DFT results

PBEsol on HSE06 geometries gives the Ti–Cl complex (TiSi–ClC) in 4H-carborundum (4H polytype, charge 0, spin 1/2, on the quasi-cubic site of C and the quasi-cubic site of Si, about Cs symmetry, nucleus: Ti with 4 C at 1.96 to 2.39 Å, 1 Cl at 2.41 Å and 1 Si at 2.64 Å, part of the defect and with the most spin) (remark: not checked against measurements; the ground state is unsure) a ⁴⁷Ti quadrupolar coupling constant of 55.9 MHz.
r2SCAN on HSE06 geometries predicts that Mg on Ti's site next to interstitial H in rutile TiO2 in P42/mnm (charge 0, spin 1/2, about C1 symmetry, nucleus: Ti with 6 O at 1.84 to 2.09 Å, 2.09 Å from the atom with the most spin) (remark: this charge is never the stable one) has a ⁴⁷Ti quadrupolar coupling constant of -19.9 MHz and an atomic spin population (Voronoi partitioning) of -0.021 electrons.
hybrid DFT (HSE06) predicts that the H–Ti complex (H_i–Ti_Hf) in orthorhombic hafnium(IV) oxide in Pca21 (charge -3, spin 1, about C1 symmetry, nucleus: Ti with 7 O at 2.18 to 2.41 Å, part of the defect and with the most spin) (remark: not checked against measurements; the electron may be partly the host's own; the sign means little, as η is near 1) has a ⁴⁷Ti quadrupolar coupling constant of -26.2 MHz and a nuclear quadrupole coupling asymmetry η of 0.93.
r2SCAN on HSE06 geometries gives the Ti–B complex (TiMg–BMg) in magnesium monoxide (charge +2, spin 1/2, about C1 symmetry, nucleus: Ti with 6 O at 1.97 to 2.15 Å, part of the defect and with the most spin) (remark: not checked against measurements) a ⁴⁷Ti quadrupolar coupling constant of 35.4 MHz.